Simulation summary

Q: What does r²SCAN give for Sr2Ag6Sn [P-3m1, trigonal]?
A: The states at Fermi level with spin-orbit coupling is 0.39 per eV per atom.